DFT results

| Crystal | Functional | Remark | Result |
|---|---|---|---|
| single Hf atom adsorbed on Au(111) | transition-state theory on r²SCAN+rVV10 | this method missed its lab check on barriers; the adatom is metastable, as it's lower once it enters or rearranges the surface | rate per path of hopping in the easiest direction (25 °C) 1.1e+11 s⁻¹ |
| a single Ir adatom on Ti(0001) under 3% of biaxial compression | transition-state theory on PBEsol | not checked against measurements; a lower site may have been missed; probably depends on the cell's size; the program warned about an electronic state; the clean slab's structure differs between functionals | rate per path of hopping in the easiest direction (25 °C) 4e+06 s⁻¹; rate per path of hopping in the easiest direction (100 °C) 5.6e+07 s⁻¹; rate per path of hopping in the easiest direction (250 °C) 1.1e+09 s⁻¹; rate per path of hopping in the easiest direction (400 °C) 6e+09 s⁻¹ |